First-principles data

hcp Mg (P63/mmc)
functional: PBE
remark: doubtful
linear thermal expansion coefficient parallel to the c axis at 300 K: 28.51 ×10⁻⁶ K⁻¹
experiment: linear thermal expansion coefficient 26 10⁻⁶/K (along c, 293 K)

SnTe (R3m)
functional: PBEsol
remark: doubtful
linear thermal expansion coefficient parallel to the c axis at 300 K: 19.16 ×10⁻⁶ K⁻¹
experiment: SnTe (cubic, Fm-3m): linear thermal expansion coefficient 21 10⁻⁶/K (270 K)